Calculated properties

Q: What does DFT-PBEsol give for O_i at the asymmetric 70° GB (10 6̄ 4̄ 1)/(8 6̄ 2̄ 9̄), hcp Ru (site ranked 56 of 137 by stability with a machine-learned interatomic potential (1 = most stable), 0.99 solute atoms/nm²) (remark: not checked against measurements)?
A: The segregation energy from its most stable site in bulk Ru (negative if bound) is -1.04 eV.